DFT results

Within r²SCAN+rVV10, Al(SeO₃)Br·6H₂O in No. 161 is found to have a formation energy per atom of -1.24 eV per atom.